Simulation summary

According to r2SCAN+rVV10, the reaction S-S + CH3OH → S-OCH3 + H-S of one molecule with one S-S bond in amorphous GeS2 (at one 2.06 Å bond picked for a low product, with the attacked S bonded to 1 S and 1 Ge, and the leaving S to 1 S and 1 Ge at an angle of 95° to the bond, at the transition state) (remark: a learned potential made the glass; the highest of 2 saddles) has an imaginary wavenumber ν̃‡ with the spectator glass atoms fixed of 686 cm-1, a S(attacked)–S(leaving) distance of 2.08 Å, a S–O distance (attacked atom to the molecule's O) of 2.34 Å, a distance between the attacking molecule's oxygen and the transferring hydrogen of 1.93 Å and an interatomic distance between the departing S and the migrating H of 1.40 Å.

At the r2SCAN+rVV10//rev-vdW-DF2 level, the reaction SiIN(C(CH3)(NCH(CH3)2))(CH(CH3)2)* → iPr-amd* + SiI* on Ni/Si-terminated NiSi(010) (axes b < a < c) (iPr-amd: N,N'-diisopropylacetamidinate) (remark: the same calculation in rev-vdW-DF2 missed its lab check; the surface itself rearranges; only an estimate, as no saddle converged) shows a transition-state energy relative to the adsorbed reactant of 0.14 eV.

At the DD-PBE0 on HSE06 geometries level, Pd on Si's site in beta-Si3N4 (P63/m) (charge 0, spin 1, about C1 symmetry, nucleus: Si with 4 N at 1.69 to 1.74 Å, 3.1 Å from the atom with the most spin) (remark: the ground state is unsure; the isotropic part lacks core polarization) shows an isotropic part of the ²⁹Si hyperfine tensor of -3.21 MHz and a ²⁹Si anisotropic hyperfine parameter b (with A∥ = a + 2b) of -0.79 MHz.

According to DFT (r2SCAN), an O atom (bonded to 1 In and 3 Zn; 3.33 Å from the defect) at an O vacancy holding one H (charge -1; as H on metal; the missing O was bonded to 1 In, 1 Ga and 1 Zn; nearest metals Ga at 1.8 Å, Zn at 2.5 Å, In at 2.6 Å, Zn at 3.0 Å and In at 3.5 Å) in amorphous 4:2:3 indium-gallium-zinc oxide (remark: such values missed their lab check; a learned potential made the glass; it may ionize in a larger cell; metals trap two of the electrons, and in HSE06 such forms are almost never as stable as charge +1) has a ¹⁷O quadrupole coupling constant (C_Q) of 1.02 MHz and an asymmetry η_Q of the quadrupole coupling tensor of 0.61.